Crystal & Symmetry & System & Method & Remark & Result \\
\hline
zinc oxide & - & pair made of substitutional copper on the zinc site and substitutional magnesium on the zinc site, charge 0, spin 1/2, about C1 symmetry, nucleus: O with 1 Cu at 1.89 Å and 3 Zn at 1.99 Å, 1.89 Å from the atom with the most spin & DD-PBE0 on HSE06 geometries & - & Fermi contact hyperfine coupling a_iso of ¹⁷O -39.1 MHz; A_dip(¹⁷O) (A∥ = A_iso + 2A_dip) -17.8 MHz; oxygen-17 quadrupole coupling constant (QCC) -1.93 MHz; net spin within the atom's Voronoi cell 0.101 electrons \\
(0001)-oriented β-Si3N4 with 6.0 NH2 and 6.0 NH surface species per nm² & - & band of the free N-H stretch of weakly hydrogen-bonded NH2 bonded to Si (one mode per cell) at the reacting site before the step N-HfCl2(NH2)* + NH3 → N-HfCl(NH2)2* + HCl (earlier: HfCl4 binds at N-H and loses Cl as HCl, then NH3 replaces the grafted group's Cl with NH2, releasing HCl), cell area 1.5 nm² & rev-vdW-DF2 & - & mean internuclear distance r of the bonds taking part in the stretch 1.022 Å \\
C on N's site near the interface of Al2O3 on GaN(0001) & - & 6.1 Å into the GaN from interface 2, the N face, (000-1), of GaN against Al2O3 & TASK & one site in one model; the same calculation in HSE06 missed its lab check & Et − Ev (0/-1), GaN 0.44 eV \\
zinc-blende InP & F-43m & P on In's site next to P on In's site, charge +2, Cs symmetry, atom: the defect's P with the shorter distance to its nearest P, with 4 P as neighbours & r2SCAN & the defect has a further local mode, which wasn't calculated; further local modes may be missing; may depend on the cell's size and k-points & largest wavenumber from the one-atom partial Hessian (rest of the lattice frozen) 322 cm⁻¹; middle principal Einstein frequency of the atom with the rest of the lattice held fixed 308 cm⁻¹; ν̃_E (softest axis, all other atoms fixed) 307 cm⁻¹ \\
gallium nitride & - & pair made of substitutional magnesium on the gallium site and the gallium vacancy, total magnetic moment 1 μB for q = +1 and 0 μB for q = 0 & HSE06 & such barriers missed their lab check, and real ones can be far lower & classical barrier to electron trapping by the defect in charge state +1, from configuration-coordinate curves 0.78 eV; ΔEb for e⁻ capture (Marcus), initial charge state +1 0.96 eV \\
Ag(001)/P4mm-PbZr0.5Ti0.5O3(001)/Ag(001) junction in short circuit & - & 16 cation planes thick, ending in (Zr,Ti)O2 below and PbO above, ordered alloy, fcc Ag strained to fit the film, single domain & LDA on r2SCAN+rVV10 geometries & not checked against measurements; an interface reacted & energy per unit area for upward polarization relative to downward -0.94 J/m^2 \\
perovskite SrZrO3 with 1 Y for Zr and 1 interstitial H in 8 formula units & - & lowest arrangement found, stress-free, space group P1, pseudocubic axes a ≤ b ≤ c & r2SCAN+rVV10 & this method missed its lab check; the cell is polar, so this may be a frozen ferroelectric's response & frequency of the soft mode polarized along a 219 cm⁻¹; soft-mode frequency (E ∥ b) 216 cm⁻¹; c-axis soft-mode frequency 68 cm⁻¹; soft-mode dielectric strength normalised to the sum over all polar phonons (E ∥ a) 0.25; fractional soft-mode contribution to ε_ion along b 0.16; fractional soft-mode contribution to ε_ion along c 0.12 \\
titanium & P63/mmc & unsupported 2.32-nm-thick nanosheet with (0001) faces, made, number of atomic layers N = 10 & PBEsol on rescaled r2SCAN geometries & this method missed its lab check on elements' work functions & electron work function 4.52 eV \\
corundum (alumina) & - & pair made of substitutional chlorine on the oxygen site and substitutional fluorine on the oxygen site, charge -1, spin 1/2, about C1 symmetry, nucleus: Cl with 4 Al at 2.20 to 2.43 Å and 1 F at 2.37 Å, part of the defect, 2.43 Å from the atom with the most spin & DD-PBE0 on HSE06 geometries & this charge is never the stable one; the isotropic part lacks core polarization & isotropic part of the ³⁵Cl hyperfine interaction 20.2 MHz; A_aniso(³⁵Cl) (A∥ = A_iso + 2A_aniso) 1.50 MHz \\
pristine Mo(100) after an uptake of 7.6 N atoms nm⁻² & - & recoil ejection of Mo from the surface, outward kick perpendicular to the surface on the Mo atom (9 Mo-Mo plus 4 Mo-N surface bonds, 0.35 Å below the top atom), 0.79 nm² supercell at 0 K & RPBE on r2SCAN geometries & the same calculation in r2SCAN missed its lab check on differences between elements' cohesive energies & E_removal (neutral Mo to infinite separation, unrelaxed) 7.12 eV \\
isolated slab with 8 metal-atom layers built from bulk ferroelectric Pca21 HfO2 in the (101) orientation & - & clean slab at -1.5% equibiaxial strain, polar axis along [001] & LDA on r2SCAN+rVV10 geometries & not checked against measurements; it may have no barrier to the lower form; only metastable & vacuum level (VL) offset of the +P face with respect to the −P face -2.61 eV \\
the aqueous conversion of [Hf(HPO4)(OH)(H2O)4]⁺ (pentagonal bipyramidal, singlet, ligand bound by 2 phosphoryl O, protonated at phosphoryl O) to [Hf(H2PO4)(OH)2(H2O)5]⁺ (dodecahedral, singlet, ligand bound by 1 phosphoryl O, protonated at phosphoryl O ×2) & - & balanced by liquid water; ligand, in any protonation state: phosphate & ωB97M-V/SMD//B3LYP-D4 with 12 explicit outer waters and a learned potential's vibrations & not checked against measurements; unsure by about 10 kJ/mol & standard Gibbs energy change at 25 °C 43.0 kJ/mol \\
amorphous Si2N2O with 1.7 NH2, 3.4 OH and 3.4 NH per nm² & - & surface N atom (bonded to 3 H and Si; donating an H bond to F, donating an H bond to N; 0.5 Å below the adsorbate-free surface's top heavy atom) beside intact adsorbed WF6, coverage 0.85 per nm² & r2SCAN ΔSCF on r2SCAN+rVV10 geometries & its lab check passed, but had no case like this; one small patch, and a learned potential made the glass; the surface is metastable, as it has a lower form; a bond of the surface opens & EB(N 1s) (adsorbate-free surface E_vac = 0, calibrated to one experimental line) 406.06 eV; N 1s binding energy shift relative to the substrate peak 3.86 eV; N 1s core-level shift excluding final-state screening, relative to the same line of the substrate 2.85 eV; final-state component of the N 1s CLS (referenced to the substrate line) 1.01 eV \\
substitutional chlorine impurity (Cl_O) in amorphous InGaZnO4 & - & - & DD-PBE0 & a learned potential made the glass; not checked against measurements; some of the neutral vacancies are shallow in r2SCAN, and may ionise in a larger cell & standard deviation over sites of the Fermi level, counted upwards from the conduction band minimum, at which the ion takes two electrons and parts into a neutral O vacancy and a distant ion (charge +1) 0.43 eV \\
a-InZnO (In:Zn = 1:1) & - & In atom (with a share of the trapped electrons; neighbours O at 2.08, 2.11 and 2.28 Å; nearest metal In at 2.82 Å; 3.17 Å from the defect) at interstitial H (charge -1; as a hydroxyl; nearest metals In at 2.6 Å, In at 2.7 Å, In at 3.2 Å, In at 3.2 Å and In at 3.4 Å) & LAK ΔSCF on r2SCAN geometries & not checked against measurements; a learned potential made the glass; it may ionize in a larger cell; metals trap two of the electrons, and in HSE06 such forms are almost never as stable as charge +1; without the cell's charged background, about 0.2 eV higher per unit of positive charge & EB(In 3d) − ⟨EB(In 3d, defect-free film)⟩ -0.37 eV \\
clean SnO2(110) (rutile) & - & ligand transfer O* + CF4 → O-CF3* + F*, which hands F to a top Sn atom (originally bonded to 5 O), 1.29 nm² surface cell & r2SCAN+rVV10 & sensitive to the slab's thickness & Bader atomic charge of the reacting tin atom in the transition-state structure 2.64 e; Bader atomic charge of the reacting oxygen atom in the transition-state structure -1.21 e; Bader atomic charge of the reacting carbon atom in the transition-state structure 2.60 e; Bader atomic charge of the reacting fluorine atom in the transition-state structure -0.72 e \\
AlF2 adsorbed on C-precovered (8.6 nm⁻²) Al-terminated Al3Ta(110) & - & surface cell area 1.4 nm² & RPBE//rev-vdW-DF2 & the same calculation in rev-vdW-DF2 missed its lab check on clean surfaces; the surface itself rearranges; the layer rearranges into a lower form than its reference; the layer has a lower arrangement that the search missed; may include a further rebuilding of the surface & E_form (ref. Al(s), HF(g), H2(g)) -3.84 eV \\
HF-exposed hydroxylated m-ZrO2(001) (starting surface 7.5 bridging OH/nm², HF uptake 7.5 per nm²) & - & 1.07 nm² surface cell & r2SCAN+rVV10 & a rebuilt layer, which a real surface needn't reach; from a provisional projection & average H–O ICOHP of added H bonded to 1 O -9.21 eV; mean H-O bond order (ICOBI) for added H bonded to 1 O 0.74 \\
anatase (titanium dioxide) & - & substitutional yttrium on the titanium site, total magnetic moment 1 μB for q = 0 and 0 μB for q = -1 & HSE06 & the same atoms are lower as another defect; from an extrapolated curve; such values missed their lab check & Franck–Condon energy EFC in final charge state 0, from the ground-state geometry of initial charge state -1 1.33 eV; S (q = 0, from the q = -1 geometry) 33 \\
low-cristobalite SiO2 (101) facet terminated by single silanols at 4.9/nm² & - & C atom (in C4H13N2OSi; bonded to 3 H and N; one of 4 alike) of the adsorbed product of the step O-SiH(NMe2)2* + H2O2 → O-Si(NMe2)2(OH)* + H2O (earlier: SiH(NMe2)3 binds at O-H and loses NMe2 as HNMe2), at a coverage of 0.61/nm² & HSE06 ΔSCF on r2SCAN+rVV10 geometries & not checked against measurements; the product may have lower forms & C 1s binding energy shift with respect to C bound to 3 H and one N in gaseous tris(dimethylamino)silane 0.23 eV \\
bcc iron & Im-3m & germanium at a substitutional site & PBEsol & the same calculation in RPBE missed its lab check & relaxation volume ΔV_rel 2.1 Å³; dE_f/dε for biaxial strain in the (110) plane, tension positive -37 meV/%; ∂E_form/∂ε for [100] uniaxial loading with free lateral relaxation, tensile strain positive -9 meV/% \\
the reaction Ni(CH2CHCH2)* → Ni(CH2CHCH)* + H* on Al-terminated Ni2Al3(10-11) & - & - & optB88-vdW//rev-vdW-DF2 & the same calculation in rev-vdW-DF2 missed its lab check & energy barrier for the surface reaction from the adsorbed initial state 1.03 eV \\
zinc blende silicon carbide & - & substitutional zinc on the silicon site, 3C polytype, charge +1, spin 3/2, about Td symmetry, nucleus: Si with 4 C at 1.87 to 1.89 Å, 1.87 Å from the atom with the most spin, mean of 12 alike & PBEsol on HSE06 geometries & the isotropic part lacks core polarization & isotropic HFCC of ²⁹Si 4.46 MHz; ²⁹Si dipolar hyperfine coupling T (A∥ = a_iso + 2T) -0.49 MHz \\
indium arsenide & - & substitutional tin on the arsenic site, charge state +1, 2 unpaired electrons & r2SCAN + T-matrix & not checked against measurements; the defect's scattering is probably a little low; a charged defect's resonance can depend on the cell's size; leaves out scattering by the defect's spin or reorientation; rough, as its electronic state depends on the k-points; the host's gap nearly or wholly closes in this functional; sensitive to a small gap between the defect's levels & lowest-lying phonon scattering resonance frequency, phase-shift derived, sharp or broad 1.4 THz \\
gaseous S(O)H2 & - & name: dihydridooxosulfur & binary-encounter-Bethe (BEB) theory on Hartree-Fock orbitals with an ωB97M-V threshold & this method missed its lab check & total electron-impact ionization cross section at the peak 5.35 Å² \\
a-InGaO (In:Ga = 2:1) & - & mean spectrum of 8 random O atoms, defect-free, melt-quenched sample 6, broadened by 1 eV, energy scale aligned to the experimental peak of ZnO & LAK with a full core hole on r2SCAN geometries & such values missed their lab check; a learned potential made the glass & oxygen K-edge photoabsorption onset (defined by σ reaching 0.25 Mb) 531.62 eV; O K-edge absorption centroid position in the 528–548 eV window 538.35 eV; O K-edge XANES peak energy (peak 1 of 2) 533.4 eV; E_peak (O K-edge XAS, 2nd of 2 peaks) 538.4 eV \\
amorphous La2Si2O7 & - & one H2O molecule & PBE0-D3(BJ) on r2SCAN+rVV10 geometries & not checked against measurements; a learned potential made the glass; for the intact gas, which may also react with the glass; in some cells what the saddle joins is unconfirmed, or the barrier is only a lower bound for its path, or a lower path may be missing & median activation energy of permeability for 5 model cells (peak of the lowest-barrier path across the glass, gas-phase reference) 0.79 eV \\
aluminum nitride & - & substitutional arsenic on the aluminum site, total magnetic moment 1 μB for q = -1 and 0 μB for q = -2 & HSE06 & one charge is never the lowest (negative U) & generalized coordinate change ΔQ, charge states -1/-2 1.84 amu^½ Å; maximum ionic displacement between the -1 and -2 charge states 0.24 Å \\
bare (001) surface of C54-TiSi2 & - & Ti atom (in C9H24N3Ti; bonded to 3 N, and to 2 Si and Ti of the surface) of reacted Ti(NEtMe)4 (split into C9H24N3Ti (on Si and Ti) and C3H8N (on Ti)), at a coverage of 0.64/nm² & RPBE ΔSCF on r2SCAN+rVV10 geometries & its lab check passed, but had no case like this; the thin slab distorts; the surface is metastable, as it has a lower form; its calibration, in a metal, may not carry over; other products may be lower; less sure for a transition metal in a compound & Ti 2p3/2 core-level binding energy (CLBE, Fermi-level reference, aligned to one measured peak) 454.72 eV \\
5-layer stack of InSe in AbbA BccB AbbA BccB CaaC stacking & - & site letters run upward through the stack, cations lowercase and anions uppercase & rev-vdW-DF2 with spin-orbit coupling & not checked against measurements & vacuum-aligned VBM (upper-side vacuum as zero, at 0.12 of the Γ-to-K path) -5.564 eV; fraction of the VBM probability density in layer 1 from the bottom 11 %; fraction of the VBM probability density in layer 2 from the bottom 22 %; fraction of the VBM probability density in layer 3 from the bottom 30 %; fraction of the VBM probability density in layer 4 from the bottom 25 %; fraction of the VBM probability density in layer 5 from the bottom 12 % \\
CuAu-type In0.5Ga0.5As & - & pair made of substitutional beryllium on the gallium site and substitutional silicon on the indium site, In and Ga in alternate (001) planes (the real alloy is mostly random), charge 0, atom: Be with 4 As at 2.29 to 2.41 Å, part of the defect & PBEsol ΔSCF on r2SCAN geometries & such values missed their lab check, which had only other elements; one k-point can split like atoms by about 0.3 eV & ΔEB(Be 1s) relative to Be_Ga (q = -1) 0.31 eV \\
In2O3 (amorphous) & - & O atom (bonded to 4 In; 3.91 Å from the defect) at interstitial H (charge -1; as H on metal; nearest metals In at 1.9 Å, In at 2.0 Å, In at 2.9 Å, In at 3.3 Å and In at 3.4 Å) & LAK on r2SCAN geometries & such values missed their lab check; a learned potential made the glass; the structure isn't a minimum in HSE06; usually not the lowest form at this charge & electric quadrupole coupling constant C_Q of the O-17 nucleus 1.97 MHz \\